First-principles data

monoclinic Ga2O3(100)/orthorhombic CaSc2O4(100)
functional: r2SCAN+rVV10 with HSE06 band edges
valence-band edge of Ga2O3 above that of CaSc2O4: -1.06 eV
conduction-band edge of Ga2O3 above that of CaSc2O4: -2.08 eV

monoclinic Ir4Si5(100)/cubic ZrO2(111) interface
functional: r2SCAN+rVV10
minimum interfacial distance: 1.71 Å
interfacial dipole shift: 1.00 eV

hexagonal Co(0001)/cubic PdAs2(111) interface
functional: r2SCAN+rVV10
work of interfacial separation: 2.78 J/m2
minimum interfacial distance: 2.29 Å
work function difference (Co minus PdAs2): 0.144 eV

trigonal MgBr2(0001)/trigonal Ba5Nb4O15(0001)
functional: r2SCAN+rVV10 with HSE06 band edges
valence-band edge of MgBr2 above that of Ba5Nb4O15: -1.79 eV
conduction-band edge of MgBr2 above that of Ba5Nb4O15: -0.435 eV